DFT results

At the DFT-HSE06 level, wurtzite CdS (P6₃mc) shows a lattice parameter a of 4.170 Å, a c of 6.774 Å, a density of 4.705 g/cm3, an average nearest-neighbor distance ⟨dNN⟩ of 2.547 Å, a shortest S–neighbor distance in the first coordination shell of 2.547 Å and a maximum first-shell S–neighbour separation r_max of 2.554 Å. Experiment gives it a = 4.16, c = 6.756 Å (wurtzite) and a density of 4.82 g/cm³ (300 K). According to DFT-HSE06, tetragonal Ag₂TeI₄ (I4/m) has a lattice parameter a of 8.413 Å, a c of 7.868 Å, a density of 5.075 g/cm3, an average nearest-neighbor distance ⟨dNN⟩ of 2.894 Å, a shortest Ag–neighbor distance in the first coordination shell of 2.880 Å and a maximum first-shell Ag–neighbour separation r_max of 2.880 Å. According to DFT-r2SCAN, rhombohedral Ge₃Si₂ (R3̄m) has a lattice parameter a of 3.941 Å, a c of 48.25 Å, a density of 4.207 g/cm3, an average nearest-neighbor distance ⟨dNN⟩ of 2.405 Å, a shortest Ge–neighbor distance in the first coordination shell of 2.396 Å and a maximum first-shell Ge–neighbour separation r_max of 2.447 Å. At the DFT-r2SCAN level, Y2InN (R-3m) shows a lattice parameter a of 3.537 Å, a c of 23.41 Å, a density of 6.023 g/cm3 and an average nearest-neighbor distance ⟨dNN⟩ of 2.650 Å. According to DFT-PBEsol, tetragonal ZrVSn (P4/nmm) has a lattice parameter a of 3.856 Å, a c of 7.672 Å, a density of 7.596 g/cm3, an average nearest-neighbor distance ⟨dNN⟩ of 2.766 Å and an average nearest-neighbor distance around Sn (CN = 9) of 2.810 Å. According to DFT-r2SCAN, tetragonal Ir₄Co (I4/m) has a lattice parameter a of 5.991 Å, a c of 3.803 Å, a density of 20.14 g/cm3, an average nearest-neighbor distance ⟨dNN⟩ of 2.656 Å and an average nearest-neighbor distance around Co (CN = 12) of 2.677 Å. According to DFT-HSE06, rhombohedral CdHfO₃ (R3̄) has a lattice parameter a of 5.519 Å, a c of 14.99 Å, a density of 8.537 g/cm3, an average nearest-neighbor distance ⟨dNN⟩ of 2.084 Å, a shortest Hf–neighbor distance in the first coordination shell of 2.043 Å and a maximum first-shell Hf–neighbour separation r_max of 2.148 Å. According to DFT-r2SCAN, monoclinic GeO₂ (P2₁/c) has a lattice parameter a of 8.683 Å, a unit cell dimension b of 5.011 Å, a c of 10.10 Å, a density of 3.860 g/cm3, an average nearest-neighbor distance ⟨dNN⟩ of 1.742 Å and a lattice angle β of the conventional cell of 125.0 deg. Experiment gives GeO2 (rutile, P42/mnm) a density of 6.2777 g/cm³ (298 K, X-ray density). According to DFT-r2SCAN, zinc-blende CdSe (F4̄3m) (+3% uniaxial strain along [111]) has a lattice parameter a of 6.163 Å, a density of 5.435 g/cm3, an average nearest-neighbor distance ⟨dNN⟩ of 2.665 Å, a shortest Cd–neighbor distance in the first coordination shell of 2.665 Å, a maximum first-shell Cd–neighbour separation r_max of 2.682 Å and an average lateral strain of -0.911 %. Experimentally, unstrained CdSe (cubic, F-43m) has a = 6.05 Å (300 K). Experimentally, unstrained CdSe (zincblende, F-43m) has a density of 5.74 g/cm³ (300 K). At the DFT-r2SCAN level, tetragonal Li₂InBr₃ (P4̄m2) (at 4 GPa) shows a lattice parameter a of 3.845 Å, a c of 9.658 Å, a density of 4.285 g/cm3, an average nearest-neighbor distance ⟨dNN⟩ of 2.566 Å and an average first-shell bond length around the Br site of 2.420 Å. At the DFT-r2SCAN level, monoclinic TaNbPt₂Pd₈ (C2/m) (+3% uniaxial strain along [100]) shows a lattice parameter a of 8.106 Å, a unit cell dimension b of 7.868 Å, a c of 6.136 Å, a density of 13.62 g/cm3, an average nearest-neighbor distance ⟨dNN⟩ of 2.721 Å and a shortest Pt–neighbor distance in the first coordination shell of 2.709 Å. According to DFT-r2SCAN, tetragonal ZrTiPt₂Si₂ (P4̄m2) (-3% biaxial strain in the (001) plane) has a lattice parameter a of 4.109 Å, a c of 6.209 Å, a density of 9.274 g/cm3, an average nearest-neighbor distance ⟨dNN⟩ of 2.560 Å, a shortest Pt–neighbor distance in the first coordination shell of 2.528 Å and a maximum first-shell Pt–neighbour separation r_max of 2.623 Å. At the DFT-r2SCAN level, tetragonal HfZrSi₂O₈ (I4̄) (+2.4% biaxial strain in the (001) plane) shows a lattice parameter a of 4.843 Å, a c of 10.28 Å, a density of 6.253 g/cm3, an average nearest-neighbor distance ⟨dNN⟩ of 1.752 Å, a shortest Zr–neighbor distance in the first coordination shell of 2.201 Å and a maximum first-shell Zr–neighbour separation r_max of 2.251 Å. According to DFT-r2SCAN, rhombohedral InGaPSb (R3m) (+2.4% uniaxial strain along [0001]) has a lattice parameter a of 4.231 Å, a c of 42.97 Å, a density of 5.044 g/cm3, an average nearest-neighbor distance ⟨dNN⟩ of 2.591 Å, a shortest Ga–neighbor distance in the first coordination shell of 2.540 Å and a maximum first-shell Ga–neighbour separation r_max of 2.705 Å. According to DFT-HSE06, monoclinic SrCa₃Sn₂O₈ (Pm) has a lattice parameter a of 5.818 Å, a unit cell dimension b of 3.283 Å, a c of 9.858 Å, a density of 5.055 g/cm3, an average nearest-neighbor distance ⟨dNN⟩ of 2.159 Å and a lattice angle β of the conventional cell of 90.18 deg. At the r²SCAN+rVV10 level, CoI3 (R-3) (at 1.5 GPa) shows a lattice parameter a of 6.561 Å, a c of 18.74 Å, a density of 6.269 g/cm3, an average nearest-neighbor distance ⟨dNN⟩ of 2.575 Å, a shortest I–neighbor distance in the first coordination shell of 2.575 Å and a maximum first-shell I–neighbour separation r_max of 2.581 Å. At the DFT-HSE06 level, orthorhombic YAgTe₂ (P2₁2₁2₁) shows a lattice parameter a of 4.580 Å, a unit cell dimension b of 7.170 Å, a c of 14.64 Å, a density of 6.245 g/cm3, an average nearest-neighbor distance ⟨dNN⟩ of 2.914 Å and an average nearest-neighbor distance around Y (CN = 9) of 3.293 Å. In experiments on YAgTe2 (trigonal, CuScS2 type, P3m1), the density is 6.6 g/cm³ (X-ray). According to DFT-r2SCAN, tetragonal Ru₂CuAl₃ (P4/mmm) has a lattice parameter a of 3.036 Å, a c of 8.592 Å, a density of 7.269 g/cm3 and an average nearest-neighbor distance ⟨dNN⟩ of 2.545 Å. At the DFT-r2SCAN level, tetragonal MgGa₂SiN₄ (I4̄2m) (at 3 GPa) shows a lattice parameter a of 4.518 Å, a c of 8.455 Å, a density of 4.771 g/cm3, an average nearest-neighbor distance ⟨dNN⟩ of 1.833 Å, a shortest Si–neighbor distance in the first coordination shell of 1.745 Å and a maximum first-shell Si–neighbour separation r_max of 1.745 Å. According to DFT-r2SCAN, La4Sc (R-3m) (at 1.5 GPa) has a lattice parameter a of 3.598 Å, a c of 43.49 Å, a density of 6.137 g/cm3, an average nearest-neighbor distance ⟨dNN⟩ of 3.474 Å, a shortest La–neighbor distance in the first coordination shell of 3.391 Å and a maximum first-shell La–neighbour separation r_max of 3.698 Å. At the r²SCAN+rVV10 level, alpha-MoTe₂ (+1% biaxial strain in the (0001) plane) shows a lattice parameter a of 3.582 Å, a density of 7.429 g/cm3, an average nearest-neighbor distance ⟨dNN⟩ of 2.731 Å, a shortest Mo–neighbor distance in the first coordination shell of 2.731 Å and a maximum first-shell Mo–neighbour separation r_max of 2.731 Å. In experiments on unstrained MoTe2 (2H, P63/mmc), a = 3.517 Å. In experiments on unstrained MoTe2 (hexagonal, P63/mmc), the density is 7.7 g/cm³ (298 K). At the DFT-HSE06 level, trigonal SnGeSiO₆ (P312) shows a lattice parameter a of 4.751 Å, a c of 4.395 Å, a density of 6.097 g/cm3 and an average nearest-neighbor distance ⟨dNN⟩ of 1.824 Å. According to DFT-r2SCAN, cubic ZrCo₅ (F4̄3m) has a lattice parameter a of 6.719 Å, a density of 8.448 g/cm3, an average nearest-neighbor distance ⟨dNN⟩ of 2.509 Å and an average nearest-neighbor distance around Co (CN = 6) of 2.458 Å. At the DFT-r2SCAN level, tetragonal BaCaSr₄In₂O₂ (I4/mmm) shows a lattice parameter a of 7.302 Å, a c of 10.50 Å, a density of 4.683 g/cm3, an average nearest-neighbor distance ⟨dNN⟩ of 2.782 Å, a shortest Sr–neighbor distance in the first coordination shell of 2.587 Å and a maximum first-shell Sr–neighbour separation r_max of 2.587 Å.